With ωB97M-V/SMD//B3LYP-D4, we obtain for the first transition state in the aqueous cleavage of the Si-B bond of SiH2(OH)-BH3⁻ (a cluster model of boron-doped silicon) by water (helped by NH3) (3 further explicit waters, etchant at 1 mol/L, direct path with no adduct; at this point: 2 H transfers) a Si-B Wiberg bond order (bond to the leaving group) of 0.95, an intrinsic atomic orbital charge on the central Si of 0.97 e and an intrinsic atomic orbital charge on the leaving B of -0.61 e.

Calculations on the third transition state in the aqueous cleavage of the Si-B bond of SiF3-BH3⁻ (a cluster model of boron-doped silicon) by water (3 further explicit waters, in pure water, associative path; at this point: Si-B breaks) with ωB97M-V/SMD//B3LYP-D4 yield a Si-B Wiberg bond order (bond to the leaving group) of 0.20, an intrinsic atomic orbital charge on the central Si of 2.00 e and an intrinsic atomic orbital charge on the leaving B of -0.37 e.